First-principles data

Calculations on GeSi5C5Sn [#6] (-2% biaxial strain in the (001) plane) with DFT (r2SCAN) yield a density of states within about 0.4 eV of the Fermi level of 0.116 states/eV per atom.